Computed values

Within HSE06+D3, Hg2InGaAl2S8 in P-4 is found to have a net magnetic moment of 0.00 μB per atom.

Ba1 La1 Mg1 O6 Ru1 in I-4 was studied in r²SCAN, where its net magnetic moment equals 0.00 μB per atom.

Within r2SCAN+rVV10, CaP2O6 in C2/c is found to have a net magnetic moment of 0.00 μB per atom.

Within r²SCAN, Ge5 Tc3 in P-4n2 is found to have a net magnetic moment of 0.12 μB per atom.

Within HSE06+D3, Cs4Zn3As2S2 in Pccm is found to have a net magnetic moment of 0.00 μB per atom.

Within r²SCAN, Cu3 La1 O12 Rh4 in Im-3 is found to have a net magnetic moment of 0.00 μB per atom.

Within r2SCAN+rVV10, Ba2 Rb2 Te3 in P2₁3 is found to have a net magnetic moment of 0.00 μB per atom.

In1 O5 Sr1 V1 in C2/c was studied in r²SCAN, where its net magnetic moment equals 0.00 μB per atom.

Ca1 Cu11 in I4₁/amd was studied in r²SCAN, where its net magnetic moment equals 0.00 μB per atom.

Within r²SCAN, Zr36Ni11N12I in Pmm2 is found to have a net magnetic moment of 0.00 μB per atom.

B2 Cr1 O6 Zn1 in R-3 was studied in r2SCAN+rVV10, where its net magnetic moment equals 0.20 μB per atom.

Co1 Nb1 in Pm-3m was studied in r²SCAN, where its net magnetic moment equals 0.93 μB per atom.

Within r²SCAN, O7 Sn2 Ta2 in C2/c is found to have a net magnetic moment of 0.00 μB per atom.

Cs3LiCu2Te2S in Cmcm was studied in r2SCANh, where its net magnetic moment equals 0.00 μB per atom.

Within LDA, YZr3N4 in Pm-3m is found to have a net magnetic moment of 0.00 μB per atom.

Within r²SCAN, Bi14 O24 Ru1 in I-4 (remark: the magnetic order is undecided) is found to have a net magnetic moment of 0.05 μB per atom.

ordered Rb₀.₅Na₀.₅Tl₃Sr₆O₈ in P3m1 was studied in r2SCAN+rVV10, where its net magnetic moment equals 0.00 μB per atom.

Within r2SCAN0, ordered Sr₂Mg₀.₅Zn₀.₅Pt₃F₁₈ in P-1 is found to have a net magnetic moment of 0.00 μB per atom.

Ba1 Li4 Zn1 in Pmmm was studied in r²SCAN, where its net magnetic moment equals 0.00 μB per atom.

Nb3 O6 Sc1 in P6₃/mcm was studied in GGA-PBEsol, where its net magnetic moment equals 0.00 μB per atom.

Al2 Be1 P4 Si1 in I-42m was studied in r²SCAN, where its net magnetic moment equals 0.00 μB per atom.

Within r²SCAN, Mg1 Mn1 Sc4 Te8 in F-43m (remark: the magnetic order is undecided) is found to have a net magnetic moment of 0.36 μB per atom.

F36 Na11 Rh6 Tl1 in P3 was studied in r²SCAN (remark: the magnetic order is undecided), where its net magnetic moment equals 0.04 μB per atom.

Within HSE, Ga5IrSi3O15 in P21/m is found to have a net magnetic moment of 0.00 μB per atom.